Simulation summary

Task: estimate the HSE06 result for the (010) surface of Cs2PdS2 (Immm) (18.4 Å film).
Answer: calculated minimum vertical band gap 1.798 eV

Task: estimate the r2SCAN result for the (110) facet of cubic BaMg$_3$ (Fm$\bar{3}$m) (5.5 Å thin film).
Answer: work function Φ 2.5 eV

Task: estimate the PBEsol result for a neutral Se$_\text{Te}$ center in tetragonal Y$_2$TeSe (P4mm) (32-atom host supercell, chemical potentials taken from the elemental phases).
Answer: energy of formation -1.0 eV

Q: What does BEEF-vdW give for Hf substituting for Cu in SrCuO2 (Cmcm) (1 in 8)?
A: The density of electronic states g(E) within roughly 0.4 eV on either side of the Fermi level is 0.295 states/eV per atom.

Task: estimate the rVV10 result for a N$_\text{S}$ center (site 2 of 3) in orthorhombic Ta$_3$MoS$_6$Se$_2$ (Imm2) (site fraction 1/12).
Answer: density of electronic states g(E) within roughly 0.4 eV on either side of the Fermi level 0.494 states/eV per atom

Task: estimate the EAM (force field) result for monoclinic FeCoPd$_2$Ni$_5$ (Cm).
Answer: V/N 12 Å³/atom

Task: estimate the TM result for a neutral C interstitial in PtCu8 (I4/mmm) (27-atom cell, Cu-rich) (remark: doubtful: it includes the strain energy of another functional's geometry).
Answer: energy of formation 2.6 eV

Task: estimate the PBEsol result for a Co$_\text{Pd}$ center in B20 PdAl (site fraction 1/16).
Answer: substitution energy E$_{sub}$ 1.3 eV

Q: What does HISS give for the (10$\bar{1}$1) facet of rhombohedral Co$_2$AgSn$_4$ (R$\bar{3}$m) (10.7 Å thin film)?
A: The calculated band gap is 0.0 eV.

Task: estimate the r²SCAN+rVV10 result for the (11$\bar{2}$0) facet of rhombohedral CsCrSe$_2$ (R$\bar{3}$m) (5.8 Å thin film).
Answer: calculated band gap 0.0 eV

Q: What does PBEsol give for the (311) facet of bcc elemental chromium (3.8 Å thin film) (remark: doubtful)?
A: The work function Φ is 4.1 eV.
In the lab, Cr (Im-3m) shows a work function of 4.5 eV (approximate).

Task: estimate the r2SCAN result for the (010) facet of monoclinic La$_2$PdIn$_2$ (C2/m) (8.0 Å thin film).
Answer: surface formation energy 0.9 J/m²

Q: What does r2SCAN give for the (110) surface of ZnAl (P4/mmm) (11.9 Å film)?
A: The average nearest-neighbor distance ⟨d$_{NN}$⟩ is 2.774 Å, the height difference between the highest and lowest nuclei in the film is 10.03 Å and the separation of the closest pair of atoms is 2.757 Å.

Q: What does HSE06 give for a Se$_\text{S}$ center (site 2 of 2) in monoclinic Ag$_2$Al$_2$S$_3$Te (C2) (5.56% Se-doped)?
A: The calculated maximum gap around the Fermi energy is 2.552 eV and the calculated HOMO-LUMO gap is 2.552 eV.

Q: What does PET-OMat-S (machine-learned potential) give for NiAs-type niobium(II) sulfide?
A: The formation energy from the elements is -0.9 eV/atom.

Q: What does PET-MAD-S 1.6 (machine-learned potential) give for the (10$\bar{1}$0) facet of hexagonal Y$_3$CuAl$_5$ (P$\bar{6}$2m) (6.0 Å thin film)?
A: The surface formation energy is 1.5 J/m².